Simulation summary

[r2SCAN] melt-quenched amorphous InGaZnO4 (quench rate 270 K/ps), O atom (bonded to 2 In and 1 Ga; 3.83 Å from the defect) at an O vacancy (charge 0; the missing O was bonded to 2 In and 2 Zn; nearest metals In at 1.4 Å, Zn at 2.0 Å, Zn at 2.0 Å, Zn at 3.3 Å and Ga at 3.3 Å) (remark: such values missed their lab check; a learned potential made the glass; the structure isn't a minimum in HSE06; includes a lasting rearrangement of the glass): oxygen-17 quadrupolar coupling C_Q = 5.37 MHz, EFG asymmetry parameter η = 0.47